SrAuSn3 (#129) was studied in DFT-PBEsol, where its magnetization M equals 0.00 μB per atom.
β-tellurium trioxide was studied in DFT-r2SCAN, where its low-frequency dielectric constant equals 12.7.
Within an independent-particle absorption spectrum (r²SCAN, shifted to HSE06's gap), AlTh2TaO8 (P2) is found to have an absorption coefficient at 589 nm of 0.00 per μm, a birefringence at a wavelength of 589 nm of 0.055 and a calculated absorption onset relative to the band gap of 0.09 eV.
orthorhombic distrontium silicide was studied in r²SCAN, of the electrons alone, where its RI equals 3.530 and its birefringence magnitude equals 0.105.
Within DFT-r2SCAN, Ge3Se2Br2 (P21) is found to have a mean atomic volume of 29.0 Å^3/atom.
tetragonal titanium hydride was studied in DFT-r2SCAN, where its minimum over directions of the r2SCAN phonon-limited resistivity ρ at 300 K equals 21.78 μΩ cm, its resistivity anisotropy ρ_max/ρ_min (r2SCAN) equals 1.09, its phonon contribution to the resistivity at 77 K (Ziman formula, r2SCAN meta-GGA) equals 3.21 μΩ cm, its r2SCAN phonon-limited TCR at 300 K equals 0.391 % per K, its Drude relaxation time at 300 K (r2SCAN) equals 20.0 fs and its intraband plasma energy at the r2SCAN level equals 3.26 eV.
Within DFT-r2SCAN, SrCa(TeO3)2 (#1) is found to have a ΔHf of -2.06 eV/atom.
tin thiohypodiphosphate (#148) was studied in HSE06+D3, where its calculated bandgap equals 2.02 eV.